Simulation summary

[Stillinger-Weber (force field)] Hg5Se4Te (P3m1, no. 156), uniaxial strain ε = -0.5% along [0001]: average volume per atom = 29.1 Å³/atom